Calculated properties

Vac_Tb (q = 0) in Ag₂TbSi₂ (I4/mmm) (25-atom supercell, referenced to the pure elements) was studied in MACE-MPA-0 (machine-learned potential), where its E_form equals 3.93 eV. Vac_Se (q = 0) (next to 2 Sn and 1 Ta) in Sn₂TaZrSe₈ (P2/m) (36-atom supercell, referenced to the pure elements) was studied in r²SCAN+D3(BJ), where its E_form equals 1.37 eV. Vac_As (q = 0) in Ga₄NPAs₂ (Amm2) (32-atom supercell, referenced to the pure elements) was studied in DFT-LDA (remark: doubtful: it includes the strain energy of another functional's geometry), where its E_form equals 1.98 eV. A neutral N interstitial in LaZrN2 (R-3m) (28-atom cell, from the pure elements) was studied in DFT (r2SCAN), where its E_form equals 1.97 eV. Vac_Ti (q = 0) in Al₇Ti (Fm3̄m) (Ti-rich case, periodic cell with 32 atoms) was studied in DFT (PBEsol) (remark: doubtful), where its E_form equals 1.39 eV. A neutral Ga-on-Pd antisite in Ca2Pd3Ga (R-3m) (24-atom cell, from the pure elements) was studied in DFT (r2SCAN), where its E_form equals 0.61 eV. Within optPBE-vdW, Vac_Mg (q = 0) (13-fold site) in GaIn₂Mg₆ (P6̄2m) (27-atom supercell, referenced to the pure elements) (remark: doubtful: it includes the strain energy of another functional's geometry) is found to have an E_form of 0.55 eV. Within r²SCAN+SOC, a neutral Pd vacancy (site 3 of 4) in MgHf2Pd9 (P4/mmm) (24-atom cell, from the pure elements) is found to have an E_form of 2.07 eV. Within DFT (PBEsol), a neutral H interstitial in SnSi2 (P2/m) (24-atom cell, Si-rich) is found to have an E_form of 0.93 eV. Vac_Sn (q = 0) (site 2 of 7) in ordered Sn₀.₄₃₇₅Ge₀.₅₆₂₅ (P3m1) (Ge-rich case, periodic cell with 48 atoms) was studied in MACE-MPA-0 (machine-learned potential), where its E_form equals 1.67 eV. Within DFT (r2SCAN), a neutral Sc vacancy (next to 5 Ag, 3 Ir and 6 Sc) in Sc4IrAg3 (R-3m) (32-atom cell, from the pure elements) (remark: doubtful) is found to have an E_form of 2.30 eV. A neutral Rh vacancy (5-fold site) in La2Rh3ZnP4 (P-4m2) (30-atom cell, from the pure elements) was studied in MS-B86bl (remark: doubtful: it includes the strain energy of another functional's geometry), where its E_form equals 2.14 eV.